Formula; Symmetry; System; Method; Remark; Isotropic ⁸⁷Sr hyperfine coupling constant [MHz]; ⁸⁷Sr anisotropic hyperfine coupling b (A∥ = a + 2b) [MHz]
monoclinic ZrO2; P21/c; N–Sr defect pair (NO–SrZr), charge +2, spin 1/2, on the O site with 3 Zr at a mean 2.09 Å, about C1 symmetry, nucleus: Sr with 7 O at 2.28 to 3.05 Å, part of the defect, 3.39 Å from the atom with the most spin; DD-PBE0 on HSE06 geometries; the isotropic part lacks core polarization; -0.37; -0.16